* Ru<sub>2</sub>NiSi<sub>6</sub> (No. 71): SevenNet-l3i5 (machine-learned potential) modulus of rigidity (Hill average) 37.40 GPa, Hill Young's modulus E<sub>H</sub> 104.6 GPa
* Co<sub>6</sub>FeNi<sub>7</sub> (No. 123): PBE DOS near E<sub>F</sub> (about ±0.4 eV) 1.471 states/eV per atom, degree of spin polarisation around E<sub>F</sub> -76.26 %, largest atomic spin magnetic moment 2.782 μ_B
* YGa<sub>2</sub>BN<sub>4</sub> (No. 6): r2SCAN0 calculated energy band gap 3.13 eV
* Cu<sub>5</sub>NiO<sub>4</sub> (No. 31): PBE+U average volume per atom 12.2 Å^3/atom
* LaYTi<sub>2</sub>Se<sub>6</sub> (No. 225): r2SCAN (remark: doubtful: it includes the strain energy of another functional's geometry) ΔE<sub>f</sub> -1.35 eV per atom
* MoSeTe (Pm), -0.8% biaxial strain in the (001) plane: vdW-DF-C09 (remark: doubtful) effective mass of electrons 0.55 m0
* SiGe (P3m1), -0.5% uniaxial strain along [1-100]: PBE E<sub>strain</sub> 0.248 meV/atom, uniaxial stress (+ tensile, − compressive) -0.715 GPa
* ordered Mg<sub>0.5</sub>Cd<sub>0.5</sub>Te (No. 160), +1.5% (0001) biaxial strain, out-of-plane dimension fixed: PBE calculated smallest direct gap 1.261 eV